Simulation summary

- spinel ZnIn2O4 (space group Fd-3m): PBE+D3 (remark: doubtful) calculated minimum direct band gap 1.242 eV
- Zr5Te2Se2 (space group C2/m), +2% biaxial strain parallel to (100), zero out-of-plane strain: MACE-MPA-0 (machine-learned potential) strain energy per atom 8.198 meV atom⁻¹, average in-plane stress (σxx + σyy)/2 (tensile > 0) 2.607 GPa
- In2PAs (space group Pmn21), -0.5% uniaxial strain along [100]: PBE volume per atom 28 Å^3/atom
- HfZrO4 (space group Pc), -0.8% biaxial strain in the (001) plane: SCAN conduction-band effective mass 1.83 m_0